{"compound": "LuCu3CrTc3O12", "space_group": "R-3", "method": "r2SCAN+U", "gain of a non-collinear order over the lowest collinear one [meV per magnetic atom]": 6.4, "gain of a non-collinear order with the crystal held [meV per magnetic atom]": 6.4, "gain of a non-coplanar order over the lowest flat or collinear one [meV per magnetic atom]": 0.0, "gain of the lowest order found, collinear or not, over the try's own [meV per magnetic atom]": 6.4, "angle between the nearest spins that lie on no one line [°]": 136, "net moment per magnetic atom with spins free to turn [μB]": 0.50}